First-principles data

We ran AM05 on La3RuSi (Pm-3m) and found that its density of states within about 0.2 eV of the Fermi energy is 0.567 states/eV per atom.
When Rb2S4SrZn2 (C2/m) is calculated with PET-MAD-S 1.6 (machine-learned potential), the volume per atom is 26.7 A^3/atom.